Formula	Symmetry	System	Theory	Wire-grid extinction ratio at 365 nm [dB]	Wire-grid transmittance at 365 nm [%]
Bi2Se2S	R-3m, rhombohedral	-	Meep, on r²SCAN with the gap of HSE06	48.6	58
IrZnTe	F-43m, cubic	-	Meep, on r²SCAN+rVV10	16.0	67
2H-molybdenum ditelluride	P63/mmc, hexagonal	-	Meep, on r²SCAN+rVV10 with the gap of HSE06	35.7	62
TiOSe	P213, cubic	gap: G0W0, wavelength: 365, period: 100, width: 30, height: 150	Meep, on r²SCAN+U with the gap of G₀W₀@r²SCAN	42.3	58